DFT results

Zn2SnO4 (P4122), with 25% of Sn replaced by Hf (3.1 × 10^21 cm^-3) (regularly spaced neutral dopants, constrained to the pristine r2SCAN cell, no SO coupling) was studied in TASK on r2SCAN geometries (remark: the same calculation in HSE06 missed its lab check), where its theoretical doping-induced change in the separation of the host-like conduction and valence band edges equals 0.328 eV.
Within DFT (r2SCAN), Si-site Ge at the Si-core 90° partial (Shockley type, basal plane) in hexagonal SiC [P6_3mc] (4H polytype, Burgers vector 1/3⟨1-100⟩, line along ⟨11-20⟩, glide plane (0001), core structure: glide set, with the single-period reconstruction, one defect per 12.3 Å of line) is found to have a distance between germanium and its closest atom in the bulk, charge 0 of 1.95 Å, a q_Löwdin(Ge), bulk, defect charge 0 of 0.89 e and a relaxation volume in the bulk, charge state 0 of 3.0 Å3.
an N vacancy near the interface of SiO2 on GaN(1-100) (4.4 Å into the GaN from interface 1, at a site bonded to 4 Ga) was studied in TASK (remark: one site in one model; the same calculation in HSE06 missed its lab check), where its defect transition level (+1/0) above EV of GaN equals 2.52 eV and its defect transition level (0/-1) above EV of GaN equals 2.63 eV.
Within HSE06 ΔSCF on r2SCAN geometries, Te on As's site in zinc-blende AlAs [F-43m] (charge +1, atom: Al with 3 As at 2.43 Å and 1 Te at 2.69 Å, 2.7 Å from the defect) (remark: such values missed their lab check, which had only other elements; one k-point can split like atoms by about 0.3 eV) is found to have an Al 2p core-level binding energy shift from the defect-free crystal of 0.58 eV.